Calculated properties

With rev-vdW-DF2, we obtain for Na at the Al position (Na_{Al}) in cubic Al12W (space group Im-3) (1 out of 24) an electronic DOS in a window of about ±0.4 eV centered on the Fermi energy of 0.389 states/eV per atom. Calculations on a (010)-oriented monoclinic Al5Ag3 surface (space group Cm) (slab thickness = 7.3 Å) with DFT (PBEsol) yield a workfunction of 4.22 eV. With PET-OMat-S (machine-learned potential), we obtain for tetragonal Ir2V (space group I41/amd) (remark: without LO-TO splitting) a highest Γ-point phonon frequency of 277 cm-1. With r2SCAN meta-GGA, we obtain for monoclinic Sn2Ti5 (space group C2/m) a unit-cell parameter a of 9.731 Å, a lattice constant b of 3.804 Å and a unit cell dimension c of 6.886 Å. Calculations on the (001) surface of MnPt2Zn8 (space group Immm) (10.5 Å film) with DFT (PBEsol) (remark: not the ground state) yield a magnetic moment of 0.23 μB per atom. With HSE06 hybrid DFT, we obtain for a (100)-oriented orthorhombic KP surface (space group P212121) (slab thickness = 9.0 Å) a calculated E_g (direct) of 0.443 eV. Calculations on Ge at the B position (Ge_{B}) (site 2 of 2) in triclinic ZnLiBO3 (space group P-1) (1 out of 8) with PBE0 yield a calculated electronic gap between occupied and empty levels of 2.862 eV, a net magnetic moment of the simulation cell (spin only) of 1 μ_B and a max. atomic spin moment m_s of 0.128 μ_B. Calculations on tetragonal ordered BaMg0.5Cd0.5 (space group P4/mmm) with HSE06 hybrid DFT yield a formation enthalpy of -0.19 eV per atom. With r2SCAN meta-GGA, we obtain for a (100)-oriented tetragonal Sc4SiSe3 surface (space group I4/mmm) (slab thickness = 8.1 Å) a γ_surf of 0.62 J/m². Calculations on cubic ordered MgTe0.75Se0.25 (space group Pm-3m) with M06-SX (remark: doubtful: it includes the strain energy of another functional's geometry) yield a ΔE_mix vs. Fm-3m MgSe and Fm-3m MgTe of 41.82 meV/atom. Calculations on a (110)-oriented tetragonal ordered Ba0.5Ca0.5Au surface (space group P4/mmm) (slab thickness = 10.6 Å) with DFT (PBEsol) yield a workfunction of 2.62 eV. Calculations on a (010)-oriented orthorhombic GdSeO3Cl surface (space group Pnma) (slab thickness = 10.5 Å) with HISS yield a max. atomic spin moment m_s of 6.921 μ_B. With AM05, we obtain for a neutral vacant Cd site (Va_{Cd}) in monoclinic CdNa6Ge2 (space group C2/m) (36-atom cell, chemical potentials of the pure elements) (remark: doubtful: it includes the strain energy of another functional's geometry) an E_f of 0.99 eV. With r2SCAN meta-GGA, we obtain for HfZr5N6 (space group P-62m) an electronic DOS in a window of about ±0.4 eV centered on the Fermi energy of 0.559 states/eV per atom and a ΔE_mix vs. P-62m ZrN and P-62m HfN of 13.66 meV/atom. Calculations on a (101)-oriented tetragonal Al5CuRh4 surface (space group P4/mmm) (slab thickness = 11.6 Å) with HISS (remark: doubtful: it includes the strain energy of another functional's geometry) yield a γ_surf of 2.75 J/m². Calculations on tetragonal Al2Ta3 (space group P4/mbm) with vdW-DF3-opt2 yield an electronic DOS in a window of about ±0.2 eV centered on the Fermi energy of 0.324 states/eV per atom. Experiment gives MgO (Fm-3m) an ionisation energy of 9.1 eV (UPS). Calculations on a (10-10)-oriented hexagonal MgO surface (space group P63mc) (slab thickness = 11.3 Å) with r2SCAN meta-GGA yield an ionisation energy of 5.20 eV. Calculations on a neutral Ru-on-Ti antisite defect (Ru_{Ti}) in tetragonal Co3Ru3WTi (space group P-4m2) (calculated in a cell of 32 atoms) with HSE06 hybrid DFT yield an electronic DOS in a window of about ±0.4 eV centered on the Fermi energy of 0.600 states/eV per atom. With r2SCAN+D4, we obtain for a neutral vacant O site (Va_{O}) (site 3 of 4) in triclinic Zn2CuP2O8 (space group P-1) (calculated in a cell of 26 atoms) a calculated largest gap near E_F of 2.320 eV and a calculated electronic gap between occupied and empty levels of 0.751 eV. With AM05, we obtain for Ag2AlF5 (space group Immm) a m_e* of 0.53 m0. With HSE06 hybrid DFT, we obtain for orthorhombic Cu2Ba2SO3 (space group Fmmm) (remark: doubtful: the cell and its end members may not have kept one structure) a ΔE_mix vs. P4/mmm BaCuO2 and P4/mmm BaCuS2 of 149.4 meV/atom. Calculations on a (110)-oriented tetragonal MgCa2Ba surface (space group P4mm) (slab thickness = 5.8 Å) with DFT (PBEsol) yield a γ_surf of 0.46 J/m². Calculations on a neutral As-on-Sb antisite (site 1 of 3) in In3AlAsSb3 (space group P3m1) (32-atom cell, from the pure elements) with TM (remark: doubtful: it includes the strain energy of another functional's geometry) yield an E_f of -0.24 eV. Calculations on a slab model of the (100) surface of Al2VTi (~8 Å thick ({110} of the parent tetragonal lattice), outermost Al replaced by In) with r2SCAN meta-GGA (remark: doubtful) yield an electronic DOS in a window of about ±0.2 eV centered on the Fermi energy of 0.654 states/eV per atom, an electron spin polarization in an energy window around E_F of -11.85 % and a max. atomic spin moment m_s of 1.778 μ_B.